Calculated properties

* Rh2 Ru1 Zr5 (Pbam, No. 55): DFT-r2SCAN reflectance (λ = 450 nm) 53 %, reflectance (λ = 550 nm) 57 %, reflectance (λ = 633 nm) 62 %, reflectance (λ = 650 nm) 62 %